Simulation summary

| Formula | Symmetry | Case | Functional | Remark | Result |
|---|---|---|---|---|---|
| 2H-stacked WSe$_2$ (P63/mmc) in which tin substitutes for 4.17% of the tungsten atoms (impurity density 6.7×10²⁰ cm⁻³) | - | bulk layered crystal, periodic array of neutral dopants, at the pristine r2SCAN+rVV10 lattice, dopant on a -6m2 site, spin-orbit coupling not included | r²SCAN on r²SCAN+rVV10 geometries | not checked against measurements; another form is close in energy, and other methods may prefer it | shift on doping of the fourth-lowest level into which the conduction band edge splits (minority spin) 0.357 eV; spectral weight of the fourth-lowest level into which the conduction band edge splits (minority spin) 8 % |
| alpha-aluminum(III) oxide | - | Cl$_{O}$–Ge$_{Al}$ complex, charge -1, spin 1/2, about C1 symmetry, nucleus: O with 3 Al at 1.78 to 1.88 Å, 2.87 Å from the atom with the most spin | r²SCAN on HSE06 geometries | - | ¹⁷O nuclear quadrupole coupling e²Qq/h 3.50 MHz; Voronoi atomic spin population ρ 0.029 electrons |
| hafnium zirconate (HfZrO$_4$) | #7 | Sc$_{Hf}$–v$_{O}$ complex, O position, neighbour shell 2 Hf + 1 Zr averaging 2.11 Å, spin moment 0 μB at q = +1, 1 μB at q = 0 | DD-r²SCAN | - | ΔQ (+1/0) 2.84 amu^½ Å; max. atomic displacement, +1/0 0.21 Å |
| AlN(10-10), with one NH2 on each top Al and one H on each top N | - | band of the antisymmetric Al-N stretch of NH bonded to three Al (one mode per cell) at the reacting site after the step N-H* + Hf(NEtMe)4 → N-Hf(NEtMe)3* + HNEtMe, 0.9 nm² cell | rev-vdW-DF2 | not checked against measurements; the product may have lower forms | I$_{IR}$ per cell (E ⊥ surface) 1.1 km/mol |